First-principles data

* orthorhombic NbWMo₂S₈ (space group Pmm2), neutral Nb antisite on the Mo site (site 1 of 2), 24-atom cell: rev-vdW-DF2 (remark: doubtful) average DOS within approximately ±0.4 eV of the Fermi level 0.368 states/eV per atom
* Mg2Ti3O8 (space group C2/m), (100) surface, 9.7 Å film: DFT-PBEsol electron affinity (EA) 3.11 eV
* trigonal MgCd₂O₃ (space group P-3m1), neutral Cd vacancy, 24-atom cell: DFT (LDA) total spin moment per cell 2 Bohr magnetons, maximum site-projected spin moment 0.263 Bohr magnetons
* NiSi2 (space group Fm-3m), (110) surface, 5.7 Å film: DFT-PBE average DOS within approximately ±0.2 eV of the Fermi level 0.483 states/eV per atom
* 2H-WTe₂ (space group P6₃/mmc), ultrathin sheet, 2 layers: rev-vdW-DF2 cleavage energy 0.38 J m⁻²
* monoclinic SrSnO₂ (space group P2₁/c): DFT-PBEsol electron effective mass m* 0.66 mₑ
* Pb2SSe (space group R-3m): DFT-PBE cell length a 4.327 Å, c lattice constant 21.24 Å
* stishovite (SiO₂), (110) slab, 8.9 Å film: DFT-r2SCAN mean distance to the closest neighbouring atom 1.729 Å, slab thickness between the outermost nuclei 8.236 Å, separation of the closest pair of atoms 1.667 Å
* trigonal Ti₂NbMoN₄ (space group P3m1), neutral Ti antisite on the Mo site, 32-atom cell: DFT-PBE average DOS within approximately ±0.4 eV of the Fermi level 0.519 states/eV per atom
* orthorhombic SnGeSe₂ (space group Pmc2₁), ultrathin sheet, 3 layers: rVV10 cleavage energy 0.56 J m⁻²
* rhombohedral LaYAl₂O₆ (space group R32), Si atom occupying an Al lattice site, 1 in 8: DFT-PBEsol cell length a 5.282 Å, c lattice constant 12.88 Å, average of the 6 shortest interatomic distances from the doping site 1.798 Å, atomic volume change ΔΩ/Ω0 -0.836 %
* trigonal InGaN₂ (11-20) surface (space group P3m1), 10.1 Å film: DFT-PBEsol electron affinity (EA) 4.69 eV
* hexagonal NbMoN₂ (space group P-6m2), neutral Mo antisite on the Nb site, 36-atom cell: DFT-PBEsol average DOS within approximately ±0.4 eV of the Fermi level 0.434 states/eV per atom
* monoclinic AsSbS₃ (space group C2/m), neutral S antisite on the As site, 30-atom cell: r2SCAN+D3(BJ) mean radial displacement of the defect's first coordination shell (positive outward) 0.259 Å, maximum displacement of a host atom from its unrelaxed position 0.788 Å
* trigonal Zn₃CdCl₆Br₂ (space group P3m1): PBE+D3(BJ) mean high-frequency relative permittivity 3.773
* hexagonal Mg₃ZnS₄ (space group P-6m2), Al atom occupying a Zn lattice site, 1 in 4: DFT-PBE (remark: doubtful: it includes the strain energy of another functional's geometry) energy of substitution 0.36 eV